Simulation summary

monoclinic HfO2 (P21/c), Al on Hf's site next to Al on Hf's site, net spin 1 μB at charge +1 and 0 μB at charge 0 by HISS (remark: the same atoms are lower as another defect; such values missed their lab check) => PL FWHM (0 K, electron capture, initial charge +1) 0.59 eV
wurtzite AlN (#186), Al-site Tc, net spin moment: 2 μB for charge +2, 1 μB for charge +1 by DFT-r2SCAN (remark: such values missed their lab check) => PL FWHM (0 K, electron capture, initial charge +2) 0.47 eV, 0 K emission peak width (FWHM) for capture of a VBM hole by the +1 charge state 0.47 eV
hexagonal La<sub>2</sub>O<sub>3</sub>, O-site C, net magnetization 1 μB (q = +3), 2 μB (q = +2), metastable geometry for q = +2 by DFT-r2SCAN (remark: one charge is never the lowest (negative U); the host also self-traps holes; such values missed their lab check) => 0 K emission peak width (FWHM) for capture of a VBM hole by the +2 charge state 0.42 eV
corundum (Al<sub>2</sub>O<sub>3</sub>), Al-site Zr, net spin moment: 0 μB for charge +1, 1 μB for charge 0 by DFT-HSE06 (remark: such values missed their lab check) => 0 K emission peak width (FWHM) for capture of a VBM hole by the 0 charge state 0.73 eV
beta-Ga<sub>2</sub>O<sub>3</sub>, complex of Ga-site Al and an O monovacancy, CN(Ga site) = 6 O at 2.00 Å on average, CN(O site) = 4 Ga at 2.01 Å on average, total moment 0 μ_B in the +2 charge state and 1 μ_B in the +1 charge state, using the metastable structure of the +1 charge state by DFT-r2SCAN (remark: one charge is never the lowest (negative U); it has rearranged away from the named sites; the pair isn't bound at some charges; the host also self-traps holes; such values missed their lab check) => 0 K emission peak width (FWHM) for capture of a VBM hole by the +1 charge state 0.51 eV
zinc-blende GaP, Ga-site Rh, net spin moment: 0 μB for charge +2, 1 μB for charge +1 by DD-r²SCAN (remark: such values missed their lab check) => PL FWHM (0 K, electron capture, initial charge +2) 0.16 eV
diamond cubic Si (#227), complex of Te at a substitutional site and O in an interstitial position, net spin moment: 0 μB for charge +2, 1 μB for charge +1 by HISS (remark: such values missed their lab check) => PL FWHM (0 K, electron capture, initial charge +2) 0.07 eV, 0 K emission peak width (FWHM) for capture of a VBM hole by the +1 charge state 0.08 eV
cubic diamond (C), complex of N at a substitutional site and H in an interstitial position, net spin moment: 1 μB for charge +1, 0 μB for charge 0 by DFT-r2SCAN (remark: such values missed their lab check) => PL FWHM (0 K, electron capture, initial charge +1) 0.62 eV
diamond-cubic Ge (#227), complex of As at a substitutional site and the vacancy, net spin moment: 1 μB for charge 0, 0 μB for charge -1 by HISS (remark: the spin is unsure; a lower electronic state was found; such values missed their lab check) => PL FWHM (0 K, electron capture, initial charge 0) 0.10 eV, 0 K emission peak width (FWHM) for capture of a VBM hole by the -1 charge state 0.10 eV
cubic Y<sub>2</sub>O<sub>3</sub>, Y-site Si, Y site in a shell of 6 O, mean radius 2.28 Å, charge states +1 and 0 with net moments of 0 μB and 1 μB respectively by DD-r²SCAN (remark: one charge is never the lowest (negative U); the host also self-traps holes; such values missed their lab check) => 0 K emission peak width (FWHM) for capture of a VBM hole by the 0 charge state 0.54 eV
HfZrO<sub>4</sub> (#7), complex of Hf-site W and H in an interstitial position, net magnetization 1 μB (q = +2), 2 μB (q = +1), metastable geometry for q = +2 by DFT-r2SCAN (remark: the pair isn't bound at some charges; the host also self-traps holes; such values missed their lab check) => 0 K emission peak width (FWHM) for capture of a VBM hole by the +1 charge state 0.53 eV
wurtzite GaN (#186), complex of Ga-site Li and F in an interstitial position, net spin moment: 1 μB for charge -2, 0 μB for charge -3 by HISS (remark: the pair isn't bound at some charges; such values missed their lab check) => 0 K emission peak width (FWHM) for capture of a VBM hole by the -3 charge state 0.49 eV
quartz (SiO<sub>2</sub>) (#154), complex of O-site C and Si-site P, net spin moment: 2 μB for charge +1, 1 μB for charge 0 by DD-r²SCAN (remark: such values missed their lab check) => PL FWHM (0 K, electron capture, initial charge +1) 0.74 eV, 0 K emission peak width (FWHM) for capture of a VBM hole by the 0 charge state 0.73 eV
BN (#216), B-site Cr, net spin moment: 4 μB for charge -1, 5 μB for charge -2 by HISS (remark: such values missed their lab check) => 0 K emission peak width (FWHM) for capture of a VBM hole by the -2 charge state 0.58 eV
zinc-blende ZnSe (F-43m), Sn on Zn's site, net spin 0 μB at charge +2 and 1 μB at charge +1 by DFT-HSE06 (remark: such values missed their lab check) => PL FWHM (0 K, electron capture, initial charge +2) 0.26 eV, 0 K emission peak width (FWHM) for capture of a VBM hole by the +1 charge state 0.24 eV
4H-SiC, complex of Si-site Mg and a Si monovacancy, at the h site of Si and the k site of Si, spin moment 2 μB in charge state -2 and 3 μB in charge state -3 by DFT-r2SCAN (remark: the same atoms are lower as another defect; the spin is unsure; may be a broken-symmetry spin state; the pair isn't bound at some charges; such values missed their lab check) => PL FWHM (0 K, electron capture, initial charge -2) 0.32 eV, 0 K emission peak width (FWHM) for capture of a VBM hole by the -3 charge state 0.31 eV
bromellite (BeO), H in an interstitial position, net spin moment: 1 μB for charge 0, 0 μB for charge -1 by HISS (remark: one charge is never the lowest (negative U); such values missed their lab check) => PL FWHM (0 K, electron capture, initial charge 0) 1.15 eV, 0 K emission peak width (FWHM) for capture of a VBM hole by the -1 charge state 1.15 eV
monoclinic ZrO2 (P21/c), interstitial N, net spin 1 μB at charge +2 and 0 μB at charge +1 by DFT-HSE06 (remark: such values missed their lab check) => PL FWHM (0 K, electron capture, initial charge +2) 0.46 eV
rutile GeO2 (P42/mnm), Mn on Ge's site, net spin 3 μB at charge 0 and 4 μB at charge -1 by DFT-r2SCAN (remark: a lower electronic state was found; such values missed their lab check) => 0 K emission peak width (FWHM) for capture of a VBM hole by the -1 charge state 0.63 eV
zinc-blende GaAs (F-43m), Te on As's site next to a vacancy of As, net spin 0 μB at charge +2 and 1 μB at charge +1 by HISS (remark: one charge is never the lowest (negative U); such values missed their lab check) => PL FWHM (0 K, electron capture, initial charge +2) 0.12 eV, 0 K emission peak width (FWHM) for capture of a VBM hole by the +1 charge state 0.17 eV
CaF2 (Fm-3m), La on Ca's site, net spin 1 μB at charge 0 and 0 μB at charge -1, in a metastable form at charge -1 by HISS (remark: a lower electronic state was found; such values missed their lab check) => 0 K emission peak width (FWHM) for capture of a VBM hole by the -1 charge state 0.61 eV
zinc-blende SiGe (#216), complex of Si-site B and a Si monovacancy, ordered alloy, total magnetic moment 1 μB for q = -2 and 0 μB for q = -3 by DFT-r2SCAN (remark: the spin is unsure; the same atoms are lower as another defect; the pair isn't bound at some charges; one charge would lose its carrier to a band; such values missed their lab check) => 0 K emission peak width (FWHM) for capture of a VBM hole by the -3 charge state 0.05 eV
beta-Si<sub>3</sub>N<sub>4</sub>, complex of a Si monovacancy and H in an interstitial position, net magnetization 0 μB (q = +1), 1 μB (q = 0), metastable geometry for q = 0 by DFT-r2SCAN (remark: the same atoms are lower as another defect; the spin is unsure; such values missed their lab check) => PL FWHM (0 K, electron capture, initial charge +1) 0.61 eV
rutile SnO2 (P42/mnm), Tc on Sn's site, net spin 1 μB at charge +2 and 2 μB at charge +1 by DD-r²SCAN (remark: such values missed their lab check) => PL FWHM (0 K, electron capture, initial charge +2) 0.51 eV